Simulation summary

Crystal; Space group; Theory; Calculated band-gap energy (incl. SOC) [eV]
Zr4PtCu; I422, tetragonal; r2SCAN meta-GGA; 0.00